Calculated properties

According to harmonic transition-state theory on rev-vdW-DF2, CF3CO* → CCF3* + O* on Ir(100) (remark: this method missed its lab check on barriers) has a log10 of the rate constant of the forward reaction in s⁻¹ at 200 °C of 6.6, a log10 of the rate constant of the forward reaction in s⁻¹ at 300 °C of 7.8, a log10 of the rate constant of the forward reaction in s⁻¹ at 400 °C of 8.6 and a log10 of the reverse rate constant in s⁻¹ at 300 °C, per site at unit coverages of 4.8. At the HSE06 on r2SCAN geometries level, a Ga atom (bonded to 5 O; to 4 O without the defect; 2.38 Å from the defect) at an O vacancy (charge +2; the missing O was bonded to 1 Ga and 2 Zn; nearest metals Zn at 2.0 Å, Ga at 2.4 Å, Zn at 2.7 Å, Zn at 2.8 Å and Ga at 3.3 Å) in amorphous In-Ga-Zn oxide (In:Ga:Zn = 2:1:3) (remark: such values missed their lab check; a learned potential made the glass; includes a lasting rearrangement of the glass) shows a ⁷¹Ga NMR quadrupolar coupling parameter C_Q of -29.1 MHz. At the r2SCAN with semicore states level, an O atom (bonded to 2 Ga and 1 Zn at 1.84 to 1.98 Å) in amorphous Ga-Zn oxide (Ga:Zn = 1:1) (defect-free, quenched sample 7) (remark: such values missed their lab check; a learned potential made the glass) shows an oxygen-17 quadrupolar coupling C_Q of 4.86 MHz. According to PBEsol, hexagonal Ti5Si3 (P6_3/mcm) (Mn5Si3-type, (01-10)[2-1-10] shear, other stress components relaxed) has a shear stress based on instantaneous area at a shear strain γ of 30.2% of 21.1 GPa and a shear stress based on instantaneous area at a shear strain γ of 30.6% of 21.7 GPa. According to r2SCAN, vacancy-assisted diffusion of substitutional Hf on In sites in ZB InP (path: the lowest for long-range travel, charge -2) (remark: this method missed its lab check) has a volume of migration, defined as +∂Em/∂p of 1.5 Å^3, a strain derivative of the migration barrier for biaxial strain in the (001) plane (tensile positive), minimum over orientations of -55 meV/%, a highest slope of migration energy vs. tensile biaxial strain in the (001) plane among hop orientations of 66 meV/%, a smallest signed change in migration barrier per unit tensile strain over all orientations, uniaxial stress along [110] of -32 meV/% and a maximum strain derivative of the migration barrier over orientations, uniaxial stress along [110] (tensile strain positive) of 51 meV/%. At the ωB97M-V//ωB97X-D3(BJ) level, the vapor-phase conversion of SiH3F and BH3 into SiH4 and BH2F by exchange of ligands (remark: not checked against measurements) shows a reaction enthalpy ΔHr (298 K) of -25.8 kJ/mol, a ΔrG(100 °C, 1 bar) of -25.9 kJ/mol, a ΔrG(200 °C, 1 bar) of -25.8 kJ/mol, a ΔrG(300 °C, 1 bar) of -25.7 kJ/mol and a ΔrG(400 °C, 1 bar) of -25.5 kJ/mol. At the B3LYP-D4/C-PCM level, the second transition state in the aqueous oxidation of the In-As bond of In(OH)2(H2O)-AsH2 (a cluster model of InAs) by H2O2 (6 further explicit waters, etchant at 1 mol/L, multistep oxidation; at this point: As-O forms, In-As breaks, O-O breaks and H transfer) shows an indium–arsenic separation along the bond to the leaving group of 2.791 Å and an imaginary frequency magnitude of 555 cm^-1. At the RPBE on r2SCAN geometries level, vacancy-mediated Hf diffusion in hexagonal TaSi2 (P6_222) (substitutional on the Ta site, paired with V_Ta) (remark: not checked against measurements) shows a binding energy of the solute–vacancy pair (positive values mean binding) of 0.10 eV. At the r2SCAN level, one impact of a neutral 5 eV H atom on clean Si(100)-p(2×2) asymmetric-dimer surface after addition of 10.2 Cl/nm² (θ = 0°, impact point 0.1 Å from the uppermost Si atom, impact parameter 1.85 Å to an Cl at +1.0 Å and 0.10 Å to an Si at 0 Å relative to the top, Ts = 0 K, at the instant of maximum projectile force) (remark: not checked against measurements; one trajectory, not a mean) shows a potential energy relative to the slab at rest and the projectile at infinity of 4.74 eV. At the transition-state theory on r2SCAN+rVV10 level, the etch step *Al + *OH + HI(g) → *Al-I + H2O(g) (HI turning OH into H2O) on hydroxylated α-Al2O3(0001), with 5.1 terminal OH and 5.1 bridging OH per nm² (1.37 nm² cell) (remark: not checked against measurements; a higher saddle may lie on the way; the products lie above the transition state; the saddle covers only a later part of the step; the saddle may be that of another motion) shows a common logarithm of the barrier-crossing rate coefficient in s⁻¹ from the beginning of the reaction path at 25 °C of 11.6, a common logarithm of the barrier-crossing rate coefficient in s⁻¹ from the beginning of the reaction path at 250 °C of 11.8 and a common logarithm of the barrier-crossing rate coefficient in s⁻¹ from the beginning of the reaction path at 600 °C of 12.0. According to r2SCAN with HSE06 band edges, vanadium at the Ga position in CuAu-ordered AlGaAs2 (P-4m2) (chemically ordered alloy, elemental reservoirs (Δμi = 0 for all species)) (remark: not checked against measurements) has a defect formation energy at mid-gap of 0.79 eV and a ground-state defect charge for EF − EV = Eg/2 of 0.00 e. At the ωB97X-V level, the transition state of the gas-phase reaction MoO2(acac)2 + SiH3NHSiH3 → MoO2(N(SiH3)2)(acac) + Hacac (singlet path; second reactant: a molecular model of an imide bridge; surface modeled: silicon nitride; Hacac: acetylacetone (enol), acac: acetylacetonate) shows an imaginary frequency magnitude of 934 cm^-1 and a Hirshfeld charge of the first reactant fragment of 0.06 e.